Q: What does HSE06 hybrid DFT give for interstitial hydrogen near the interface of amorphous Al2O3 on (-201) β-Ga2O3 (5.0 Å into the β-Ga2O3 from interface 2, bonded to 1 O at charge +1, bonded to 2 Ga at charge -1) (remark: one site in one model; one charge is only metastable; this method missed its lab check)?
A: The Fermi-level position of the +1/-1 charge-state crossover above the β-Ga2O3 VBM is 4.27 eV, the transition level below conduction band of β-Ga2O3 (+1/-1) is -0.07 eV, the thermodynamic charge-state transition energy (+1/-1) measured from the valence band top of amorphous Al2O3 is 3.57 eV and the Ec − E(+1/-1), amorphous Al2O3 is 1.87 eV.

Task: estimate the TASK result for the V_O + 2H defect close to the β-Ga2O3(-201)/amorphous SiO2 interface (1.0 Å into the β-Ga2O3 from interface 1) (remark: one site in one model; a metastable level in HSE06; the passivant doesn't stay bonded at the defect; its depth differs with its charge; the same calculation in HSE06 missed its lab check).
Answer: Fermi-level position of the +2/+1 charge-state crossover above the β-Ga2O3 VBM 2.73 eV